[r²SCAN on HSE06 geometries] monoclinic ZrO2 (#14), fluorine–calcium complex (F(O)–Ca(Zr)), charge 0, spin 1/2, on the O site with 3 Zr at a mean 2.09 Å, about C1 symmetry, nucleus: Ca with 1 F at 2.23 Å and 6 O at 2.26 to 2.40 Å, part of the defect, 2.36 Å from the atom with the most spin (remark: this charge is never the stable one): net spin on the atom (in its Voronoi cell) = 0.014 electrons
[DFT-HSE06] monoclinic HfO2, copper–scandium complex (Cu(i)–Sc(Hf)), charge +1, spin 1/2, about C1 symmetry, nucleus: Hf with 7 O at 2.04 to 2.27 Å, 3.76 Å from the atom with the most spin: net spin on the atom (in its Voronoi cell) = 0.003 electrons, net d spin on the atom (in its PAW sphere) = 0.002 electrons
[DD-PBE0 on HSE06 geometries] 4H-SiC, gallium–boron complex (Ga(Si)–B(C)), 4H polytype, charge -1, spin 1/2, on the hexagonal site of Si and the quasi-cubic site of C, about Cs symmetry, nucleus: Si with 3 C at 1.89 to 1.90 Å and 1 B at 1.91 Å, 1.91 Å from the atom with the most spin, mean of 2 alike: net spin on the atom (in its Voronoi cell) = 0.019 electrons
[DFT-HSE06] cassiterite (SnO2), palladium on the tin site (Pd(Sn)), charge +1, spin 1/2, about C2v symmetry, nucleus: Sn with 6 O at 2.06 to 2.07 Å, 3.71 Å from the atom with the most spin, mean of 2 alike: net spin on the atom (in its Voronoi cell) = 0.000 electrons
[DFT-HSE06] beta-Ga2O3, vacancy–calcium complex (V(O)–Ca(Ga)), charge +3, spin 1, on the Ga site with 4 O at a mean 1.84 Å and the O site with 3 Ga at a mean 1.91 Å, about C1 symmetry, nucleus: Ga with 4 O at 1.82 to 1.86 Å, 3.38 Å from the atom with the most spin: net spin on the atom (in its Voronoi cell) = -0.002 electrons, net s spin on the atom (in its PAW sphere) = -0.001 electrons, net p spin on the atom (in its PAW sphere) = -0.001 electrons, net d spin on the atom (in its PAW sphere) = 0.001 electrons
[DFT-HSE06] α-quartz SiO2, lithium–nitrogen complex (Li(i)–N(O)), charge -1, spin 1/2, about C1 symmetry, nucleus: Si with 4 O at 1.66 to 1.74 Å, with the most spin (remark: this charge is never the stable one): net spin on the atom (in its Voronoi cell) = 0.504 electrons, net s spin on the atom (in its PAW sphere) = 0.101 electrons, net p spin on the atom (in its PAW sphere) = 0.101 electrons, net d spin on the atom (in its PAW sphere) = 0.028 electrons
[PBEsol on HSE06 geometries] hexagonal La2O3 (#164), zinc on the lanthanum site (Zn(La)), charge +2, spin 3/2, about C3v symmetry, nucleus: La with 7 O at 2.30 to 2.70 Å, 2.7 Å from the atom with the most spin, mean of 3 alike (remark: a lower, rearranged state exists; the ground state is unsure): net spin on the atom (in its Voronoi cell) = 0.011 electrons
[DFT-HSE06] zircon-type HfSiO4, manganese on the hafnium site (Mn(Hf)), charge -2, spin 5/2, about D2d symmetry, nucleus: Si with 4 O at 1.60 to 1.64 Å, 3.0 Å from the atom with the most spin, mean of 2 alike: net spin on the atom (in its Voronoi cell) = 0.000 electrons
[r²SCAN on HSE06 geometries] diamond-cubic Ge, nitrogen–gallium complex (N(Ge)–Ga(Ge)), at the measured lattice, charge -1, spin 1/2, about C3v symmetry, nucleus: Ga with 1 N at 2.14 Å and 3 Ge at 2.48 Å, part of the defect, 3.4 Å from the atom with the most spin (remark: the cell is far too small for this state; sensitive to the k-mesh): net spin on the atom (in its Voronoi cell) = 0.022 electrons
[PBEsol on HSE06 geometries] alpha-Al2O3, zinc–yttrium complex (Zn(Al)–Y(Al)), charge +1, spin 1, about C1 symmetry, nucleus: Y with 8 O at 2.07 to 3.03 Å, part of the defect, 3.09 Å from the atom with the most spin: net spin on the atom (in its Voronoi cell) = 0.012 electrons
[PBEsol on HSE06 geometries] ordered Hf0.5Zr0.5O2 (#7), chromium on the hafnium site (Cr(Hf)), polar orthorhombic phase, Hf and Zr in alternate (001) planes, charge 0, spin 1, about C1 symmetry, nucleus: Hf with 7 O at 2.03 to 2.40 Å, 3.48 Å from the atom with the most spin: net spin on the atom (in its Voronoi cell) = 0.001 electrons
[PBEsol on HSE06 geometries] c-Si, gold–aluminum complex (Au(Si)–Al(Si)), charge 0, spin 1, about C3v symmetry, nucleus: Si with 3 Si at 2.34 to 2.37 Å and 1 Al at 2.43 Å, 4.05 Å from the atom with the most spin, mean of 3 alike (remark: the ground state is unsure): net spin on the atom (in its Voronoi cell) = 0.037 electrons